First-principles data

Formula  Space group  System  Theory  Remark  Result
bixbyite indium sesquioxide  Ia$\bar{3}$, cubic  C diffusing interstitially, path: the lowest for long-range travel, charge +4  r²SCAN  not checked against measurements  E$_{mig}$ 1.77 eV
hexagonal osmium (Os)  P6$_3$/mmc, hexagonal  Cu diffusing by the vacancy mechanism, occupying the Os lattice site, associated with a missing Os atom  PBEsol on r2SCAN geometries  not checked against measurements  barrier to migration parallel to the (001) plane 2.90 eV; upper-bound activation energy for migration in three dimensions 3.03 eV; maximum saddle-point energy of the dopant-moving jumps, with the lowest dopant–vacancy pair as zero 1.30 eV; E$_b$(solute–vacancy), with E$_b$ > 0 for attraction 0.34 eV